crystal & symmetry & system & measured & method & r2SCAN BTE lattice thermal conductivity along c at 300 K [W m-1 K-1] \\
\hline
Mg$_3$ZnSe$_4$ & #121 & temperature: 300, grain: 20 & - & DFT-r2SCAN & 14.52 \\
stannite-type Cu$_2$HgSiTe$_4$ & - & temperature: 300 & - & DFT-r2SCAN & 2.12 \\
BaZr$_4$(AsO$_4$)$_6$ & #148 & temperature: 300 & - & DFT-r2SCAN & 0.99 \\
ε-FeSi & P213 & temperature: 300 & thermal conductivity 10 W/(m K) (298 K) & DFT-r2SCAN & 28.43 \\
MgCd$_2$ZnSe$_4$ & #121 & temperature: 300 & - & r²SCAN+rVV10 & 5.22 \\
Mg$_3$ZnTe$_4$ & #121 & temperature: 300 & - & r²SCAN+rVV10 & 10.80 \\
cubic spinel zinc gallate & - & temperature: 300 & thermal conductivity 22.1 W/(m K) (spinel, single crystal, 298 K) & DFT-r2SCAN & 23.68 \\
β-NaFeO2-type magnesium silicon nitride & - & temperature: 300 & thermal conductivity 23 W/(m K) (ceramic, 300 K) & DFT-r2SCAN & 58.70 \\